Computed values

tetragonal Ta3TiC4 [I4/mmm, #139], (100) face, 11.0 Å film by r2SCAN meta-GGA => N(E) within ~0.2 eV of EF 0.391 states/eV per atom